Within r²SCAN, KCaSiO3(OH) in P21 is found to have a magnitude of the Ca quadrupole coupling constant of 3.29 MHz, a highest nuclear quadrupole resonance frequency of calcium of 0.679 MHz, a principal EFG component Vzz at the H site of 2.12 ×10²¹ V/m², a quadrupole asymmetry parameter for hydrogen of 0.10, a magnitude of the H quadrupole coupling constant of 0.146 MHz and a highest nuclear quadrupole resonance frequency of hydrogen of 0.113 MHz. Within r²SCAN, ThCoSiC in No. 129 is found to have a magnitude of the Co quadrupole coupling constant of 19.0 MHz, a highest nuclear quadrupole resonance frequency of cobalt of 4.07 MHz, a principal EFG component Vzz at the Si site of -1.60 ×10²¹ V/m², a quadrupole asymmetry parameter for silicon of 0.00, a principal EFG component Vzz at the C site of -0.13 ×10²¹ V/m² and a quadrupole asymmetry parameter for carbon of 0.00. HfZrPdAu in No. 99 was studied in r²SCAN, where its magnitude of the Zr quadrupole coupling constant equals 15.1 MHz, its highest nuclear quadrupole resonance frequency of zirconium equals 4.54 MHz, its principal EFG component Vzz at the Pd site equals -8.37 ×10²¹ V/m², its quadrupole asymmetry parameter for palladium equals 0.00, its magnitude of the Pd quadrupole coupling constant equals 134 MHz and its highest nuclear quadrupole resonance frequency of palladium equals 40.1 MHz. Within r²SCAN, Ra2MgRuO6 in No. 225 is found to have a magnitude of the O quadrupole coupling constant of 3.73 MHz and a highest nuclear quadrupole resonance frequency of oxygen of 1.09 MHz. CsInCl4 in No. 88 was studied in r2SCAN+rVV10, where its magnitude of the In quadrupole coupling constant equals 30.0 MHz, its highest nuclear quadrupole resonance frequency of indium equals 5.01 MHz, its principal EFG component Vzz at the Cl site equals 16.6 ×10²¹ V/m², its quadrupole asymmetry parameter for chlorine equals 0.04, its magnitude of the Cl quadrupole coupling constant equals 32.8 MHz and its highest nuclear quadrupole resonance frequency of chlorine equals 16.4 MHz. Within r2SCAN+rVV10, RbKRuCl6 in No. 149 is found to have a magnitude of the K quadrupole coupling constant of 2.45 MHz, a highest nuclear quadrupole resonance frequency of potassium of 1.22 MHz, a principal EFG component Vzz at the Ru site of 21.6 ×10²¹ V/m², a quadrupole asymmetry parameter for ruthenium of 0.01, a magnitude of the Ru quadrupole coupling constant of 240 MHz and a highest nuclear quadrupole resonance frequency of ruthenium of 72.0 MHz. Within r²SCAN, D019 Ti3In in No. 194 is found to have a magnitude of the In quadrupole coupling constant of 24.7 MHz and a highest nuclear quadrupole resonance frequency of indium of 4.11 MHz. MnNi2Pt in No. 123 was studied in r²SCAN, where its magnitude of the Ni quadrupole coupling constant equals 7.72 MHz and its highest nuclear quadrupole resonance frequency of nickel equals 3.96 MHz. Within r²SCAN, Ni5ZnAl2 in No. 139 is found to have a magnitude of the Al quadrupole coupling constant of 0.232 MHz and a highest nuclear quadrupole resonance frequency of aluminum of 0.069 MHz. Within r²SCAN, anatase HfO2 is found to have a magnitude of the O quadrupole coupling constant of 0.357 MHz and a highest nuclear quadrupole resonance frequency of oxygen of 0.101 MHz. ScCoGa in C2/m was studied in r²SCAN, where its magnitude of the Co quadrupole coupling constant equals 51.1 MHz, its highest nuclear quadrupole resonance frequency of cobalt equals 10.5 MHz, its principal EFG component Vzz at the Ga site equals 5.12 ×10²¹ V/m², its quadrupole asymmetry parameter for gallium equals 0.68, its magnitude of the Ga quadrupole coupling constant equals 21.2 MHz and its highest nuclear quadrupole resonance frequency of gallium equals 11.4 MHz. Within r2SCAN+U, CoTcF6 in R-3 is found to have a magnitude of the Tc quadrupole coupling constant of 1.06 MHz, a highest nuclear quadrupole resonance frequency of technetium of 0.176 MHz, a principal EFG component Vzz at the F site of 12.9 ×10²¹ V/m² and a quadrupole asymmetry parameter for fluorine of 0.20.